Computed values

Crystal	Space group	System	Functional	Remark	Result
rhombohedral KCa2InI6	No. 146	-	DFT (PBEsol)	-	atomic volume 41.9 A^3/atom
cubic ZnY3C	No. 221	-	DFT (r2SCAN)	doubtful: the average over energy may be far from the value at the Fermi level itself, and can even change the other way	density of states within about 0.2 eV of the Fermi energy 1.289 states/eV per atom
KDyTe2	R-3m	-	PBEsol+U	-	largest single-site spin moment (m_max) 5.025 μ_B
α-zinc diphosphide	No. 96	+2% equibiaxial strain in (001)	DFT (PBEsol)	-	lowest optical phonon frequency at Γ (imaginary shown as negative) 58.00 cm⁻¹
D022 vanadium trialuminide	No. 139	biaxially strained by +1% in the (110) plane, cell otherwise fixed	DFT (r2SCAN)	-	mean nearest-neighbour distance 2.648 Å; minimum first-shell coordination distance d_min of V 2.648 Å; first-shell V bond distance (max.) 2.805 Å
monoclinic MgGa2S2Te2	No. 5	-	DFT (PBEsol)	-	orientationally averaged effective hole mass (harmonic average) 0.293 m_e; Voigt–Reuss–Hill shear modulus 18.45 GPa; Hill Young's modulus E_H 47.15 GPa; Poisson's ratio ν_H in the Hill approximation 0.278; speed of sound (longitudinal, polycrystalline) 3.721 km s⁻¹
orthorhombic ZnYGaSn	No. 47	-	vdW-DF3-opt2	-	calculated bandgap energy 0.00 eV
cubic MgYPdAg	No. 216	-	DFT (PBEsol)	-	density of states within about 0.2 eV of the Fermi energy 0.628 states/eV per atom; average electron speed at the Fermi level 6.065 10⁵ m/s; Voigt–Reuss–Hill shear modulus 20.51 GPa; Hill Young's modulus E_H 57.00 GPa; elastic stiffness c11 113.2 GPa; elastic stiffness c12 72.40 GPa